Calculated properties

According to r²SCAN+rVV10, the reaction C=C + HCl → C(Cl)-CH of one molecule with one C=C bond in C96H54 model of a-C:H at 36 at% H (at one 1.34 Å bond picked for a low transition state, with the attacked C bonded to 3 C, and the double bond's other C to 1 H and 2 C at angles of 110° and 126° to the bond, in the product) (remark: the glass is a bond-switching model) has a Bader charge of the attacked C of 0.12 e, a Bader charge of the double bond's other C of 0.01 e, a Bader charge of the molecule's Cl of -0.32 e and a Bader charge of the transferred H of 0.04 e.